Task: estimate the r2SCAN result for a neutral Rh vacancy in Ba-Rh compound Ba$_2$Rh [P$\bar{3}$m1, #164] (Ba-rich case, periodic cell with 27 atoms).
Answer: E$_f$ -0.83 eV

Q: What does SOGGA give for the neutral Cd self-interstitial in Lu-Pt-Cd compound Lu$_4$PtCd [F$\bar{4}$3m, #216] (24 atoms per supercell, pure elements as reference) (remark: doubtful: it includes the strain energy of another functional's geometry)?
A: The E$_f$ is 1.08 eV.

Q: What does PBEsol give for a neutral Ga vacancy (site 3 of 3) in Rh-Co-Ga compound RhCo$_4$Ga$_5$ [P4/mmm, #123] (40 atoms per supercell, pure elements as reference)?
A: The E$_f$ is 1.99 eV.

Task: estimate the HSE06 result for neutral Kr in an interstitial position in Y$_5$TeSe$_5$ [P$\bar{1}$, #2] (33 atoms per supercell, pure elements as reference) (remark: doubtful: it includes the strain energy of another functional's geometry).
Answer: E$_f$ 2.38 eV